Q: What does HSE06 give for ordered Si0.5Ge0.5Se2O6 (space group P-1) (remark: doubtful: it includes the strain energy of another functional's geometry)?
A: The ΔH_mix relative to GeSe2O6 (P21/c) and SiSe2O6 (P21/c) is 1.429 meV per atom.